Computed values

formula  space group  case  functional  remark  result
WRh3  P63/mmc  -  LAK  doubtful: it includes the strain energy of another functional's geometry  formation enthalpy -0.18 eV/atom
AuRhO2  P63/mmc  -  DFT-HSE06  -  mean atomic volume 12.6 A^3/atom
Zr2HfIn3  P4/mmm  -  DFT-r2SCAN  -  ρλ product along [001] 20.53 10⁻¹⁶ Ω m²
K2SCl4Br2  I4/m  -  DFT-PBEsol  -  average ε_∞ 4.226; long-wavelength index of refraction (isotropic average) 2.056
TaMnIr2  P4/mmm  -  DFT-PBEsol  -  unit-cell parameter a 3.873 angstrom; unit-cell parameter c 3.763 angstrom; ρ_calc 18.24 g/cm3; nearest-neighbor distance averaged over all atoms 2.700 angstrom; average distance between Ir and its 12 nearest neighbours 2.713 angstrom
HfPdNi2Ge2  P4mm  +3% biaxial strain in the (001) plane  DFT-PBEsol  -  density of states within about 0.2 eV of the Fermi energy 0.935 states/eV per atom; directionally averaged bare plasma frequency 3.876 eV; in-plane Drude plasma frequency 4.147 eV; intraband plasma frequency ω_p (E ∥ c) 3.269 eV; ρ × λ (directional average) 10.11 10⁻¹⁶ Ω m²; in-plane ρλ product 9.353 10⁻¹⁶ Ω m²
Ga2AsSb  P4/nmm  on the lattice of In2AsSb  DFT (LDA)  -  density of states within about 0.2 eV of the Fermi energy 0.429 states/eV per atom
BeMg3Te4  Cm  -1.5% uniaxial strain along [010], other dimensions held  DFT-r2SCAN  -  low-frequency dielectric constant 7.8
Ta2Ir  I4/mcm  -  vdW-DF-C09  doubtful: it includes the strain energy of another functional's geometry  formation enthalpy -0.39 eV/atom
NiSnF6  R-3  at 10 GPa  PBEsol+U  -  maximum local spin moment 1.780 μ_B
Mg2ScNi3  P4/mmm  -  vdW-DF-cx  -  formation enthalpy -0.27 eV/atom
MnFe5  F-43m  at 5 GPa  HISS  -  calculated bandgap energy 0.00 eV